DFT results

| Crystal | Space group | System | Functional | Remark | Highest zone-center phonon [cm⁻¹] | lab value |
|---|---|---|---|---|---|---|
| manganese aluminum (MnAl) | Pm-3m, no. 221 | +1.6% isotropic strain within the (110) plane | DFT (LDA) | without LO-TO splitting | 359 | - |
| magnesium molybdate (MgMoO4) | C2/c, no. 15 | - | DFT-PBEsol | without LO-TO splitting | 868 | - |
| Nb2O5 | Pmmn | - | DFT-PBEsol | without LO-TO splitting | 964 | Nb2O5 (H, P2/m): highest zone-centre phonon 995 cm⁻¹ (298 K) |
| RhRuSrP2 | I-4m2, no. 119 | - | DFT-PBEsol | without LO-TO splitting | 399 | - |
| GaAl2CaSi | I4mm, no. 107 | fixed BaAl2GaSi cell | DFT-r2SCAN | without LO-TO splitting | 289 | - |
| KPH2 | Imm2, no. 44 | - | DFT-r2SCAN | without LO-TO splitting | 2348 | - |
| B2NP | P-4m2 | at 4 GPa | DFT (LDA) | without LO-TO splitting | 944 | - |
| α-tungstia | P4/ncc, no. 130 | +1.5% axial strain in the [110] direction | DFT-PBEsol | without LO-TO splitting | 1060 | - |